Calculations on Mn on Hf's site in HfZrO4 (space group Pc) (polar orthorhombic phase, Hf and Zr in alternate (001) planes, charge 0, spin 3/2, about C1 symmetry, nucleus: O with 1 Mn at 2.00 Å, 1 Hf at 2.13 Å and 2 Zr at 2.13 to 2.31 Å, 2.0 Å from the atom with the most spin) with r2SCAN on HSE06 geometries yield a ¹⁷O C_Q of -2.74 MHz and a site spin magnetisation (Voronoi-cell integration) of -0.021 electrons.
With r2SCAN on HSE06 geometries, we obtain for Al on Si's site next to O on N's site in Si2N2O (space group Cmc21) (charge +1, spin 1/2, about C1 symmetry, nucleus: O with 2 Si at 1.60 to 1.64 Å, 2.65 Å from the atom with the most spin) a ¹⁷O C_Q of -4.74 MHz and a site spin magnetisation (Voronoi-cell integration) of 0.028 electrons.